r2SCAN ΔSCF on r2SCAN+rVV10 geometries run on hydroxylated monoclinic HfO2(-111), with 2.3 terminal OH and 2.3 bridging OH per nm², surface Hf atom (bonded to 6 O, and to C of the adsorbate; 1.6 Å below the adsorbate-free surface's top heavy atom) beside intact adsorbed hexafluorobutadiene, coverage 0.76 per nm² (remark: its lab check passed, but had no case like this; a bond of the surface opens; less sure for a transition metal in a compound) finished: Hf 4f7/2 CLS relative to the substrate component = -0.30 eV, ΔBE_initial(Hf 4f7/2) vs. substrate peak = -0.30 eV, final-state term of ΔE_B(Hf 4f7/2) relative to the substrate peak = 0.00 eV